DFT results

| Formula | Symmetry | Case | Method | Remark | Bulk elastic modulus [GPa] |
|---|---|---|---|---|---|
| P<sub>2</sub>S | P2<sub>1</sub>/m, No. 11 | - | PET-OMat-S+D3(BJ) (machine-learned potential) | - | 34 |
| Al<sub>2</sub>GaIn<sub>3</sub>As<sub>6</sub> | P3m1, No. 156 | - | DFT-PBEsol | - | 62 |
| PtLaSbO<sub>6</sub> | P312, No. 149 | - | DFT-PBEsol | - | 147 |
| GaPbTlF<sub>6</sub> | P3, No. 143 | - | DFT-PBEsol | - | 13 |
| Sc2Zr2Cd | I4/mmm | - | MACE-MPA-0 (machine-learned potential) | - | 67 |
| AgYTe<sub>2</sub> | C2/m, No. 12 | - | DFT-PBEsol | doubtful: it relaxed to a cell whose proportions differ from the given one's by over 8% | 58 |
| FeCrW<sub>2</sub> | Fm-3m, No. 225 | - | MACE-MPA-0 (machine-learned potential) | - | 288 |
| InAlAu<sub>2</sub>Pd<sub>8</sub> | P-1, No. 2 | - | MACE-MPA-0 (machine-learned potential) | - | 144 |
| CdCsSb | P6<sub>3</sub>/mmc, No. 194 | - | DFT-PBEsol | - | 23 |
| ZnPtCoTa | I-4m2, No. 119 | - | DFT-PBEsol | - | 237 |
| VTa<sub>2</sub>N<sub>3</sub> | P6<sub>3</sub>/mmc, No. 194 | - | DFT-PBEsol | - | 345 |
| YAu2 | I4/mmm | on the lattice of HfAu2 | DFT (LDA) | - | 220 |
| W<sub>2</sub>MgCaO<sub>8</sub> | I-4, No. 82 | - | DFT-PBEsol | doubtful: the cell is unstable against strain in DFT | 89 |
| AlRu<sub>2</sub>Sc<sub>3</sub> | P4/mmm, No. 123 | - | PET-OMAD-S (machine-learned potential) | - | 114 |
| Nb<sub>2</sub>GaCrO<sub>8</sub> | C2/m, No. 12 | - | DFT-PBEsol | - | 88 |
| Al<sub>4</sub>In<sub>3</sub>Sb<sub>7</sub> | R3m, No. 160 | - | PET-OMAD-S (machine-learned potential) | - | 46 |
| WTiSSe<sub>3</sub> | P3m1, No. 156 | - | rVV10 | - | 47 |
| AuBa<sub>2</sub>O<sub>2</sub>Cl | R-3m, No. 166 | - | DFT-PBEsol | - | 47 |
| Mn<sub>2</sub>LaGeSi | I4mm, No. 107 | - | SevenNet-0 (machine-learned potential) | - | 95 |
| BaSrCu2P2 | P-3m1 | - | DFT-HSE06 | - | 64 |
| Co<sub>3</sub>Fe<sub>2</sub>Mn | P4/mmm, No. 123 | - | HISS | - | 138 |
| Mg<sub>4</sub>S<sub>2</sub>SeTe | I-42m, No. 121 | - | MACE-MPA-0 (machine-learned potential) | - | 48 |
| GaNaGe | P6<sub>3</sub>/mmc, No. 194 | - | SevenNet-0+D3(BJ) (machine-learned potential) | doubtful: it relaxed to a cell whose proportions differ from the given one's by over 8% | 34 |
| CuPdLa<sub>2</sub> | Amm2, No. 38 | - | PET-OMAD-S (machine-learned potential) | doubtful: it relaxed to a cell whose proportions differ from the given one's by over 8% | 60 |
| BAl<sub>4</sub>Sb<sub>5</sub> | I-4, No. 82 | - | DFT-PBEsol | - | 61 |
| TiPt2Ge3 | Pm | - | DFT-PBEsol | - | 128 |
| Mg<sub>5</sub>S<sub>3</sub>Se<sub>2</sub> | I-4m2, No. 119 | - | DFT (LDA) | - | 57 |
| Ir<sub>2</sub>LaSiAs | I4mm, No. 107 | - | PET-OMAD-S (machine-learned potential) | - | 149 |
| SrMg2Ti2O7 | Imm2 | - | rigid-ion Morse (force field) | doubtful | 165 |
| In<sub>4</sub>AgNi | P4/mmm, No. 123 | - | BLYP | - | 40 |
| Pb2Sn2SeSTe2 | Pm | - | PET-MAD-S 1.6 (machine-learned potential) | - | 27 |
| WV<sub>4</sub>Ti | F-43m, No. 216 | - | DFT-PBEsol | - | 207 |